| Crystal | Symmetry | Case | Theory | N(E) within ~0.4 eV of EF [states/eV per atom] |
|---|---|---|---|---|
| Co5NiS8 (cobalt nickel sulfide) | I-4m2, tetragonal | neutral Co vacancy defect (6-fold site), 28-atom cell | DFT-PBEsol | 0.597 |